Calculated properties

Within rev-vdW-DF2, the dissociation of adsorbed Al(CH3)2F into adsorbed Al(CH3)2 and F on Mo(110) is found to have a TS Al···F distance (bond cleavage) of 2.96 Å, a magnitude of the TS imaginary frequency with the slab atoms held fixed of 54 1/cm, a q_Bader(ads) at the TS of -0.51 e and a ZPE(TS) − ZPE(reactant state) of -0.03 eV.
the reaction AlF* + H* → Al* + HF* on Rh(211) was studied in rev-vdW-DF2, where its TS Al···F distance (bond cleavage) equals 3.36 Å, its F–H distance in the transition state, forming bond equals 0.96 Å, its magnitude of the TS imaginary frequency with the slab atoms held fixed equals 20 1/cm, its q_Bader(ads) at the TS equals 1.29 e and its ZPE(TS) − ZPE(reactant state) equals 0.04 eV.
Within rev-vdW-DF2, the reaction AlHF2* → AlHF* + F* on Al/Co-terminated CoAl(110) is found to have a TS Al···F distance (bond cleavage) of 2.74 Å, a magnitude of the TS imaginary frequency with the slab atoms held fixed of 119 1/cm, a q_Bader(ads) at the TS of -0.23 e and a ZPE(TS) − ZPE(reactant state) of -0.03 eV.
Within rev-vdW-DF2, the reaction AlHF* → AlH* + F* on Al-terminated γ-TiAl(110) is found to have a TS Al···F distance (bond cleavage) of 3.35 Å, a magnitude of the TS imaginary frequency with the slab atoms held fixed of 103 1/cm, a q_Bader(ads) at the TS of -1.12 e and a ZPE(TS) − ZPE(reactant state) of -0.03 eV.